## NbNiB₂ (Pnma)
r2SCAN results
cell volume per atom: 10 Å³ per atom

## Na₂HfTe₃ (C2/m), (131) surface plane
r2SCAN results
specific surface energy: 0.2 J m-2

## Ag₂SnTeS₂ (Cmc2₁)
r²SCAN+rVV10, harmonic results
min ω_opt(Γ) (r2SCAN, < 0 if imaginary): 19 cm^-1
max. phonon frequency at q = 0 (r2SCAN, without NAC): 355 cm^-1
lowest r2SCAN phonon frequency at zone-boundary points q = G/2 (negative if imaginary): 8 cm^-1
r2SCAN imaginary soft-mode frequency (most negative value, 0 if none): 0 cm^-1
maximum phonon energy ħω_max (r²SCAN): 372 cm^-1
mean vibrational frequency from the r²SCAN functional: 142 cm^-1

## SrSCl (C2/m), (20-1) surface plane
r²SCAN+U results
ionisation energy: 5.6 eV

## stishovite (silicon dioxide)
r²SCAN's bands fitted to HSE06's (with spin-orbit coupling) results
bandgap of the input band structure (HSE06 with SOC): 7.66 eV

## ErNi₄P₂ (P4₂/mnm)
r2SCAN results
ΔH_f: -0.9 eV/atom

## La3BiO7 (Cmcm)
HSE06, with a core hole results
HSE06 range of O 1s core-level binding energies over all sites: 1.30 eV

## Ho4PtCd (F-43m)
r2SCAN results
cell volume per atom: 26 Å³ per atom

## SiTeS (P2₁/c)
PBEsol results
ρ: 3.59 g/cm³
energy above the lowest-energy combination of other phases: 39 meV per atom

## Ca2FeMoO6 (P21/c)
r2SCAN results
remark: without scattering by electrons or spins
BTE-calculated LTC along the a axis at room temperature using r2SCAN: 4.78 W/m-K
κ_L along b at room temperature (r2SCAN, phonon BTE): 4.51 W/m-K
c-axis phonon thermal conductivity κ_ph at room temperature (Boltzmann transport equation, r²SCAN meta-GGA): 5.16 W/m-K
isotopically pure average lattice thermal conductivity at room temperature (r2SCAN, BTE): 4.95 W/m-K
LTC in the direction of easiest heat flow at room temperature from the phonon Boltzmann equation at the r2SCAN level: 5.47 W/m-K

## BeCdGe₂As₄ (I-42m)
HSE06 results
computed direct gap E_g^dir: 0.31 eV
ρ: 5.27 g/cm³
energy above the lowest-energy combination of other phases: 52 meV per atom

## Ga3BN4 (Cm)
HSE06 results
computed energy gap: 3.6 eV

## MgP2O6 (C2/c), (110) surface
r2SCAN results
ionisation energy: 7.8 eV

## LaYIn₆ (P4/mmm)
G0W0 from r²SCAN results
τ_e at 2 eV (G₀W₀): 14.1 fs
G0W0 electron inelastic mean free path at 2 eV: 5.1 nm
G0W0 electron inelastic mean free path at 5 eV: 0.9 nm
G0W0 hole lifetime at 2 eV: 6.1 fs
hole λ_inel (2 eV, G₀W₀): 4.2 nm

## PdAl₂ (Fm-3m)
r2SCAN results
cell volume per atom: 17 Å³ per atom

## LaSbO4 (P21/c), (100) surface
r2SCAN results
ionisation energy: 6.0 eV